Simulation summary

According to r2SCAN meta-GGA, O interstitial near the amorphous HfO2/amorphous InGaZnO4 interface (0.5 Å into the amorphous HfO2 from interface 1, bonded to 1 Hf + 1 O + 1 Zn at charge 0, bonded to 1 Hf + 1 In + 1 Zn at charge -2, Fermi level at the VBM of amorphous InGaZnO4, against O2 molecules) (remark: one site in one model; its depth differs with its charge; not checked against measurements) has a formation energy of the defect with charge q = -1 of 1.89 eV.

According to RPBE//rev-vdW-DF2, SiClN(CH3)2 adsorbed on Si-terminated NbSi2(10-12) (remark: the same calculation in rev-vdW-DF2 missed its lab check) has a formation energy with respect to gaseous CH4, NH3, SiH4, HCl and H2 of 0.98 eV.

At the RPBE//rev-vdW-DF2 level, CH2C on the Sc/Si-terminated ScSi(010) surface (c < a < b setting) (remark: the same calculation in rev-vdW-DF2 missed its lab check) shows a formation energy referenced to gas-phase CH4 and H2 of 3.09 eV.

According to r2SCAN meta-GGA, interstitial C near the interface of SiO2 on the polar faces of 4H-SiC (6.8 Å into the 4H-SiC from interface 1, the Si face, (0001), of 4H-SiC against SiO2, bonded to 1 C + 2 Si at charge +2, bonded to 1 C + 3 Si at charge -2, Fermi level at the VBM of 4H-SiC, against graphite) (remark: one site in one model; not checked against measurements) has a formation energy of the defect with charge q = +1 of 5.13 eV, a formation energy of the defect with charge q = 0 of 6.42 eV, a formation energy of the defect with charge q = -1 of 8.47 eV and a formation energy of the defect with charge q = -2 of 10.88 eV.

At the rev-vdW-DF2 level, SiIN(CH3)2 adsorbed on Si-terminated HfSi(210) (axes b < c < a) (remark: this method missed its lab check; some starts fell apart, so it may be short-lived) shows a formation energy with respect to gaseous CH4, NH3, SiH4, HI and H2 of -1.07 eV.

According to r2SCAN meta-GGA, N on O's site in amorphous Ga-Zn oxide (Ga:Zn = 5:1) (at an O site originally bonded to Ga at 1.81 Å, Ga at 1.84 Å, Zn at 2.08 Å, Fermi level at the conduction band minimum, against ½N2 and ½O2) (remark: a learned potential made the glass; not checked against measurements, and a related check on crystals missed; a single hole may be bound too weakly; one site in one model) has a formation energy at charge 0 of 4.62 eV.

At the optB88-vdW//rev-vdW-DF2 level, CH3N adsorbed on Mo/N-terminated β-Mo2N(001) (remark: the same calculation in rev-vdW-DF2 missed its lab check) shows a reaction energy to form it from the gases CH4, NH3 and H2 of -0.01 eV.

According to RPBE//rev-vdW-DF2, AlH(dmap) adsorbed on Cu(111) (dmap: 1-dimethylamino-2-propoxide) (remark: the same calculation in rev-vdW-DF2 missed its lab check) has a formation energy (reference states: Al(s), CH4(g), H2O(g), NH3(g), H2(g)) of 4.37 eV.

According to RPBE//rev-vdW-DF2, Rh(CO) adsorbed on the Rh (111) facet (remark: the same calculation in rev-vdW-DF2 missed its lab check) has a formation energy w.r.t. Rh(s) + CH4(g) + H2O(g) + H2(g) of 2.25 eV.

According to r²SCAN+rVV10//rev-vdW-DF2, Al(CH3CH(CH2)CH3)(CH3) on the Al-terminated Al3Ta(110) surface (remark: the same calculation in rev-vdW-DF2 missed its lab check) has a ΔEf (vs. Al(s), CH4(g), H2(g)) of 2.72 eV.

According to RPBE//rev-vdW-DF2, cyclo[CH(SiCl)CHCHCHCH] on the Si termination of PtSi(011) (axis setting b < a < c) (remark: the same calculation in rev-vdW-DF2 missed its lab check) has a formation energy w.r.t. HCl(g) + SiH4(g) + CH4(g) + H2(g) of 5.23 eV.

At the HISS level, interstitial Cl in a non-crystalline In-Ga-Zn mixed oxide (In:Ga:Zn = 1:3:6 by moles of metal) (site average, EF at the conduction-band edge, referenced to ½Cl2) (remark: a learned potential made the glass; not checked against measurements) shows a formation energy at charge -1 of -1.68 eV.

According to HSE06 hybrid DFT, N2 as a molecular interstitial in an amorphous oxide with cation composition In:Ga = 1:2 (mean for sites next to voids, Fermi energy at the conduction band edge, with respect to gaseous N2) (remark: a learned potential made the glass; not checked against measurements; without dispersion) has a formation energy at charge 0 of 1.90 eV.

At the HSE06 hybrid DFT level, nitrogen substituting for oxygen in amorphous gallium zinc oxide with Ga:Zn = 1:1 (O site, original bond lengths 1.79 Å (Ga), 1.90 Å (Zn), 1.95 Å (Zn), Fermi energy at the CBM, relative to ½N2 and ½O2) (remark: a learned potential made the glass; not checked against measurements, and a related check on crystals missed; one site in one model) shows a formation energy at charge -1 of 3.58 eV.

According to r2SCAN meta-GGA, the interstitial O2 molecule in Ga2O3 (amorphous) (void-adjacent site where it sits as triplet O2 in charge state 0, neither O bonded to a metal, EF at the CBM, relative to O2 gas) (remark: a learned potential made the glass; not checked against measurements, and a related check on crystals missed; without dispersion; one site in one model) has a formation energy at charge 0 of 1.34 eV, a formation energy at charge -1 of 0.52 eV and a formation energy at charge -2 of -0.77 eV.

According to rev-vdW-DF2, CHNC adsorbed on Ru(10-11) (remark: this method missed its lab check) has a reaction energy to form it from the gases CH4, NH3 and H2 of 2.57 eV.